DFT results

Within DFT-LDA, MnMo3NbTa in R3m (with the lattice vectors of TaNbV3Mn) is found to have a N(E) within ~0.2 eV of EF of 1.278 states/eV per atom.

Ga3PAs2 in P3m1 (at 4 GPa) was studied in DFT-LDA, where its conduction-band effective mass equals 0.17 m_0.